Computed values

crystal & space group & case & method & remark & result & experimental value \\
\hline
Sn2PbSi & R3m & - & PET-OMat-S (machine-learned potential) & - & wavenumber of the lowest-lying optical phonon at the Brillouin zone centre (negative if imaginary) 27.44 cm-1 & - \\
Sr$_{2}$TiIrO$_{6}$ (strontium titanium iridium oxide) & #87 & - & PBEsol & - & wavenumber of the lowest-lying optical phonon at the Brillouin zone centre (negative if imaginary) 30.95 cm-1 & - \\
rhombohedral GeTe & - & -2.4% biaxial strain parallel to (0001) & LDA & - & wavenumber of the lowest-lying optical phonon at the Brillouin zone centre (negative if imaginary) 108.3 cm-1 & - \\
Ga$_{4}$P$_{2}$AsSb & #25 & - & SevenNet-l3i5 (machine-learned potential) & - & wavenumber of the lowest-lying optical phonon at the Brillouin zone centre (negative if imaginary) 67.80 cm-1 & - \\
Sr$_{2}$TiNbO$_{6}$ (strontium titanium niobium oxide) & #123 & - & LDA & - & wavenumber of the lowest-lying optical phonon at the Brillouin zone centre (negative if imaginary) -69.46 cm-1 & - \\
BaMgSe$_{2}$ (barium magnesium selenide) & #166 & - & MACE-MPA-0 (machine-learned potential) & - & wavenumber of the lowest-lying optical phonon at the Brillouin zone centre (negative if imaginary) 94.46 cm-1 & - \\
ordered ZnS$_{0.5}$Se$_{0.5}$ & #156 & +1% biaxial strain parallel to (0001) & Stillinger-Weber (force field) & - & wavenumber of the lowest-lying optical phonon at the Brillouin zone centre (negative if imaginary) 97.93 cm-1 & - \\
PtTe2 & P-3m1 & - & vdW-DF-cx & - & wavenumber of the lowest-lying optical phonon at the Brillouin zone centre (negative if imaginary) 100.3 cm-1 & - \\
NiSi$_{2}$ (nickel silicide) & #225 & uniaxially strained by -2.25% along [110] & GFN1-xTB (tight binding) & - & wavenumber of the lowest-lying optical phonon at the Brillouin zone centre (negative if imaginary) 129.8 cm-1 & - \\
ordered MoS$_{1.5}$Te$_{0.5}$ & #156 & +1.5% [0001] uniaxial strain, lateral dimensions fixed & PET-OMat-S+D3(BJ) (machine-learned potential) & - & wavenumber of the lowest-lying optical phonon at the Brillouin zone centre (negative if imaginary) 27.43 cm-1 & - \\
Nb-Mo compound NbMo$_{3}$ & #10 & - & PET-OMAD-S (machine-learned potential) & - & wavenumber of the lowest-lying optical phonon at the Brillouin zone centre (negative if imaginary) 174.9 cm-1 & - \\
TaNbMoP$_{3}$ (tantalum niobium molybdenum phosphide) & #38 & - & PET-OMat-S (machine-learned potential) & - & wavenumber of the lowest-lying optical phonon at the Brillouin zone centre (negative if imaginary) 99.91 cm-1 & - \\
macedonite (TiPbO$_{3}$) & - & -1% biaxial strain parallel to (110) & PBEsol & - & wavenumber of the lowest-lying optical phonon at the Brillouin zone centre (negative if imaginary) 84.83 cm-1; average ε$_{∞}$ 7.319; long-wavelength index of refraction (isotropic average) 2.705 & unstrained TiPbO3 (P4mm): electronic permittivity = 6.25; unstrained TiPbO3 (tetragonal, P4mm): refractive index = 2.75 (at 589 nm) \\
ordered In$_{0.5}$Ga$_{0.5}$As & #156 & +1.6% biaxial strain in (0001), no Poisson relaxation & MACE-MPA-0 (machine-learned potential) & - & wavenumber of the lowest-lying optical phonon at the Brillouin zone centre (negative if imaginary) 40.34 cm-1 & - \\
Li-Ag-Cd compound LiAg$_{2}$Cd & #225 & - & r²SCAN & - & wavenumber of the lowest-lying optical phonon at the Brillouin zone centre (negative if imaginary) 86.93 cm-1 & - \\
LaSnAlTiO6 & F-43m & - & PBEsol & - & wavenumber of the lowest-lying optical phonon at the Brillouin zone centre (negative if imaginary) -147.6 cm-1 & - \\
elpasolite BiNaCs$_{2}$F$_{6}$ & - & - & PBE & - & wavenumber of the lowest-lying optical phonon at the Brillouin zone centre (negative if imaginary) 35.59 cm-1 & - \\
Mn7Co & Pmmm & - & PET-OMat-S (machine-learned potential) & - & wavenumber of the lowest-lying optical phonon at the Brillouin zone centre (negative if imaginary) 60.09 cm-1 & - \\
KYSn2O6 & P4/mmm & - & MACE-MPA-0 (machine-learned potential) & - & wavenumber of the lowest-lying optical phonon at the Brillouin zone centre (negative if imaginary) -120.4 cm-1 & - \\
SnGe & P63mc & +0.8% uniaxial strain along [11-20] & PET-OMat-S (machine-learned potential) & - & wavenumber of the lowest-lying optical phonon at the Brillouin zone centre (negative if imaginary) 31.05 cm-1 & - \\
Sr$_{3}$HfMn$_{2}$O$_{9}$ (strontium hafnium manganese oxide) & #123 & - & CHGNet 0.3.0 (machine-learned potential) & not the ground state & wavenumber of the lowest-lying optical phonon at the Brillouin zone centre (negative if imaginary) -126.4 cm-1 & - \\
Tl$_{6}$Sb$_{5}$Bi & #115 & - & PBE & - & wavenumber of the lowest-lying optical phonon at the Brillouin zone centre (negative if imaginary) 12.78 cm-1 & - \\
TlSr$_{2}$AsI$_{2}$ & #187 & +0.75% biaxial strain parallel to (0001) & PET-MAD-S 1.6 (machine-learned potential) & - & wavenumber of the lowest-lying optical phonon at the Brillouin zone centre (negative if imaginary) 33.24 cm-1 & - \\
SnPbSe$_{2}$ (tin lead selenide) & #166 & -1.2% biaxial strain parallel to (10-10) & PBEsol & - & wavenumber of the lowest-lying optical phonon at the Brillouin zone centre (negative if imaginary) 44.57 cm-1 & - \\